First-principles data

- orthorhombic sodium tetrafluoroborate(001), 10.4-Å-thick slab: PBE+D3(BJ) ionisation energy 9.21 eV
- silica (P6_322): AM05 direction-averaged hole mass m_h (harmonic mean) 1.715 mₑ
- Si2GeN4 (P2_1/m): PBEsol mean atomic volume 11.1 A^3/atom
- BiSbSeTe2 (R3m): GLLB-SC (remark: doubtful: the gap is so narrow that the bands may be inverted) direction-averaged hole mass m_h (harmonic mean) 0.101 mₑ